Q: What does DFT-r2SCAN give for W3Mo9Ge4 (Pm)?
A: The germanium 4p occupation number per atom is 2.9 and the occupied Ge 4p band centre relative to EF is -4.68 eV.

Q: What does r2SCAN+rVV10 give for K2LiSbI6 (R3, rhombohedral)?
A: The potassium 3p occupation number per atom is 6.0, the K 3p-band center vs. VBM (occupied states) is -13.06 eV, the antimony 5s occupation number per atom is 2.0, the Sb 5s-band center vs. VBM (occupied states) is -8.03 eV, the antimony 5p occupation number per atom is 2.4 and the iodine 5p occupation number per atom is 5.5.